Calculated properties

| Compound | Symmetry | System | Method | Remark | Result |
|---|---|---|---|---|---|
| TaNbW2 | F-43m, no. 216 | Zr_Nb defect, 1 out of 8 | PBEsol | - | density of states within about 0.4 eV of the Fermi level 0.723 states/eV per atom |
| TaTi2O6 | P42/mnm, no. 136 | (001)-oriented surface, 17.9 Å thick film | PBEsol | - | net moment 0.00 μB per atom |
| CaLa2Cu4Si4 | Immm, no. 71 | neutral La_Cu defect (4-fold site), 33-atom cell, μi = μi(pure element) | PET-OMAD-S (machine-learned potential) | - | defect formation energy 1.54 eV |
| Ga2Al2As3Bi | Cm, no. 8 | - | r²SCAN | - | volume 25.1 Å³ per atom |
| BaZnOS | Pca21, no. 29 | (100)-oriented surface, 9.4 Å thick film | HSEsol | doubtful: differences from other cells or methods may come from unequal k-meshes, smearings or other settings | calculated smallest direct gap 3.191 eV |
| Sc6SeS5 | C2/m | - | r²SCAN | - | lattice constant a 6.431 Å; lattice constant b 11.14 Å; lattice constant c 6.442 Å; density 3.884 g/cm³; mean distance to the nearest neighbour 2.573 Å; β of the conventional cell 109.5 ° |
| Cu4Sn3Pb5 | P-43m, no. 215 | - | PBEsol | - | elastic Debye temperature 140.3 K |
| Bi2Pd | Fm-3m, no. 225 | (110)-oriented surface, 14.3 Å thick film | r²SCAN | doubtful | density of states within about 0.2 eV of the Fermi level 0.521 states/eV per atom |